Simulation summary

compound, case, functional, remark, thermodynamic threshold energy at 0 K [eV]
gas-phase dissociative ionization e⁻ + PbMe2 → PbMe + CH3⁺ + 2 e⁻, -, CCSD(T)//ωB97X-D3(BJ), not checked against measurements, 11.69
NH3⁺ + AlCl + 2e⁻ fragmentation channel of gas-phase AlCl(NH3) under electron impact, -, B2GP-PLYP-D3(BJ)//ωB97X-D3(BJ), not checked against measurements, 10.48
polar dissociation of an isolated Sb(SiH3)2 molecule to Sb(SiH3)⁻ and SiH3⁺ by electron impact, -, PBE0-D3(BJ)//ωB97X-D3(BJ), not checked against measurements, 8.96
dipolar dissociation (DD) channel e⁻ + AlCl(AsH3) → Cl⁻ + [Al(AsH3)]⁺ + e⁻ (gas phase), -, r²SCAN-D4//ωB97X-D3(BJ), not checked against measurements, 7.00
dipolar dissociation (DD) channel e⁻ + BFI2 → I⁻ + [BFI]⁺ + e⁻ (gas phase), -, ωB97M-V//ωB97X-D3(BJ), not checked against measurements, 7.78
the gas-phase ion-pair formation e⁻ + (SiMe2OMe)2O → CH3OSi(CH3)OSi(CH3)2OCH3⁺ (rearranged) + CH3⁻ + e⁻, "parent molecule: 1,3-dimethoxytetramethyldisiloxane", B2GP-PLYP-D3(BJ)//ωB97X-D3(BJ), not checked against measurements, 8.75
dissociative electron capture by gaseous IrH3 to give IrH2 + H⁻, -, B2GP-PLYP-D3(BJ)//ωB97X-D3(BJ), not checked against measurements, 2.62
gas-phase ion-pair formation e⁻ + Fe(acac) → Fe⁺ + acac⁻ + e⁻, acac: acetylacetonato, PBE0-D3(BJ)//ωB97X-D3(BJ), not checked against measurements; a ground state's spin is unsure, 8.50
dipolar dissociation (DD) channel e⁻ + WF5 → F⁻ + [WF4]⁺ + e⁻ (gas phase), -, B2GP-PLYP-D3(BJ)//ωB97X-D3(BJ), not checked against measurements, 10.24
the gas-phase dissociative ionization e⁻ + TaOBr2 → TaOBr⁺ + Br + 2 e⁻, -, PBE0-D3(BJ)//ωB97X-D3(BJ), not checked against measurements, 12.39
the gas-phase dissociative electron attachment e⁻ + InCl2(OPh) → InCl2 + OPh⁻, -, B2GP-PLYP-D3(BJ)//ωB97X-D3(BJ), not checked against measurements, 0.02
gas-phase dissociative ionization e⁻ + AlCl3(SMe2) → AlCl2(SMe2) + Cl⁺ + 2 e⁻, -, PBE0-D3(BJ)//ωB97X-D3(BJ), not checked against measurements, 18.10
dipolar dissociation (DD) channel e⁻ + MoH2Cl2 → H⁻ + [MoHCl2]⁺ + e⁻ (gas phase), -, CCSD(T)//ωB97X-D3(BJ), not checked against measurements, 10.50
the gas-phase dissociative electron attachment e⁻ + SiH3(NiPr2) → SiH2(NiPr2)⁻ + H, -, ωB97M-V//ωB97X-D3(BJ), not checked against measurements, 2.63
gas-phase ion-pair formation e⁻ + 1-C6H12 → nPr⁺ (rearranged) + allyl⁻ + e⁻, "parent molecule: 1-hexene, allyl: allyl radical", B2GP-PLYP-D3(BJ)//ωB97X-D3(BJ), not checked against measurements, 9.78
NH2⁺ + WCl3 + 2e⁻ fragmentation channel of gas-phase WCl3(NH2) under electron impact, -, B2GP-PLYP-D3(BJ)//ωB97X-D3(BJ), not checked against measurements, 14.75
gas-phase dissociative ionization e⁻ + TiCp(NH2)2 → Ti(NH2)2 + Cp⁺ + 2 e⁻, -, B2GP-PLYP-D3(BJ)//ωB97X-D3(BJ), not checked against measurements, 12.53
gas-phase dissociative electron attachment e⁻ + SiF(NHMe) → SiF + NHMe⁻, -, CCSD(T)//ωB97X-D3(BJ), not checked against measurements, 3.99
gas-phase dissociative ionization e⁻ + MoCp2F2 → MoCpF2 + Cp⁺ + 2 e⁻, -, B2GP-PLYP-D3(BJ)//ωB97X-D3(BJ), not checked against measurements; a ground state's spin is unsure, 11.11
the gas-phase dissociative ionization e⁻ + AlCl2 → AlCl⁺ + Cl + 2 e⁻, -, B2GP-PLYP-D3(BJ)//ωB97X-D3(BJ), not checked against measurements, 12.13
gas-phase ion-pair formation e⁻ + Si(CH2SiMe3)(OMe)3 → Si(CH2SiMe3)(OMe)2⁺ + OCH3⁻ + e⁻, -, ωB97M-V//ωB97X-D3(BJ), not checked against measurements, 9.22
the gas-phase dissociative electron attachment e⁻ + MoCp(NH2)2 → MoCp(NH2)⁻ + NH2, -, ωB97M-V//ωB97X-D3(BJ), not checked against measurements; a ground state's spin is unsure, 2.81
gas-phase ion-pair formation e⁻ + TiCl2(OtBu) → TiCl(OtBu)⁺ + Cl⁻ + e⁻, -, ωB97M-V//ωB97X-D3(BJ), not checked against measurements, 8.06
the gas-phase dissociative ionization e⁻ + Ru(acac)(CO) → Ru(CO)⁺ + acac + 2 e⁻, acac: acetylacetonato, B2GP-PLYP-D3(BJ)//ωB97X-D3(BJ), not checked against measurements, 11.58
the gas-phase ion-pair formation e⁻ + InMe2(SiMe3) → InMe2⁻ + SiMe3⁺ + e⁻, -, r²SCAN-D4//ωB97X-D3(BJ), not checked against measurements, 7.53
the gas-phase dissociative ionization e⁻ + GeMe(OMe)2 → GeMe(OMe) + OCH3⁺ (rearranged) + 2 e⁻, -, PBE0-D3(BJ)//ωB97X-D3(BJ), not checked against measurements, 9.44
OH⁺ + S(OH) + 2e⁻ fragmentation channel of gas-phase S(OH)2 under electron impact, -, r²SCAN-D4//ωB97X-D3(BJ), not checked against measurements, 16.03
gas-phase dissociative ionization e⁻ + InMe2(OPh) → InMe2⁺ + OPh + 2 e⁻, -, B2GP-PLYP-D3(BJ)//ωB97X-D3(BJ), not checked against measurements; spin-contaminated, 8.89
gas-phase dissociative electron attachment e⁻ + Al(NEtMe2) → Al⁻ + NEtMe2, -, r²SCAN-D4//ωB97X-D3(BJ), not checked against measurements, 0.13
gas-phase dissociative electron attachment e⁻ + norbornadiene → C7H7⁻ (SMILES C1=CC2C=C[C]1C2) + H, "parent molecule: bicyclo[2.2.1]hepta-2,5-diene", CCSD(T)//ωB97X-D3(BJ), not checked against measurements, 3.97
dissociative electron capture by gaseous SiCl2BrI to give SiCl2Br + I⁻, -, B2GP-PLYP-D3(BJ)//ωB97X-D3(BJ), not checked against measurements, 0.12
Sn⁺ + OAc + 2e⁻ product channel in the electron ionization of gas-phase Sn(OAc), -, PBE0-D3(BJ)//ωB97X-D3(BJ), not checked against measurements, 11.05